## ScWI6 (Fm-3m)
r2SCAN+rVV10 results
E_form: -0.39 eV atom⁻¹

## La2AgRuO6 (P2_1/c)
r2SCAN results
E_form: -2.34 eV atom⁻¹

## BiBr3 (R-3c)
r2SCAN+D4 results
E_form: -0.80 eV atom⁻¹
experimental value: BiBr3 (P21/c): formation enthalpy = -276.1 kJ/mol (298 K)

## orthorhombic MoGe2
r2SCAN results
E_form: -0.14 eV atom⁻¹

## Li4Cr2TcO7 (P1)
r2SCAN+U results
E_form: -2.24 eV atom⁻¹

## BaGa2SnSe6 (P1)
HSEsol results
E_form: -0.98 eV atom⁻¹

## Ge3Te2S (P3m1)
PBE results
E_form: -0.11 eV atom⁻¹

## Ir3SeBr7 (P3m1)
r2SCAN+rVV10 results
E_form: -0.36 eV atom⁻¹

## LuMgNi2As2 (P6_3/mmc)
r2SCAN results
E_form: -0.80 eV atom⁻¹

## β-MnSe
r2SCAN results
E_form: -0.94 eV atom⁻¹
experimental value: MnSe (α, Fm-3m): formation enthalpy = -174.2 kJ/mol (298.15 K, weighted average of high-temperature measurements, vapour pressure and emf)

## MnRhPt2 (P4/mmm)
r2SCAN results
E_form: -0.44 eV atom⁻¹

## MnCu3As (P4/nmm)
r2SCAN+rVV10 results
E_form: -0.14 eV atom⁻¹

## LiGaS2 (Pna2_1)
PBE results
E_form: -1.04 eV atom⁻¹

## Ba3AuO2I3 (R32)
PBE results
E_form: -1.86 eV atom⁻¹

## double perovskite Cs2BiInBr6
r2SCAN results
E_form: -1.35 eV atom⁻¹

## Rb2PtC2 (P-3m1)
PBE results
E_form: -0.07 eV atom⁻¹